- SiO2 on Si(001), Si atom (bonded to 4 Si at 2.35 to 2.54 Å; 4.2 Å from the defect's centre; 6.6 Å into the Si from the other interface) at interstitial H (charge -1; 8.9 Å into the Si from the interface) in a stack: HSE06 ΔSCF (remark: atoms' shifts narrowly missed their lab check; one small model of the interface; the frozen core made Si's shifts 12% too large in test molecules) Si 2p core-level shift relative to the mean binding energy inside defect-free Si -0.77 eV